Computed values

At the AM05 level, KRbAg2O4 (No. 38) shows an enthalpy of mixing ΔH_mix from the Cmcm end members RbAgO2 and KAgO2 of 4.314 meV atom⁻¹.